Cl at the Σ5 (310)[001] symmetric tilt grain boundary in bcc W, one solute atom per 0.79 nm² | RPBE (remark: only its sign in r2SCAN was checked against measurements) | Rice-Wang embrittlement energy per solute atom, signed negative for embrittlers and positive for cohesion enhancers, solute at its lowest-energy site on either fracture surface -5.39 eV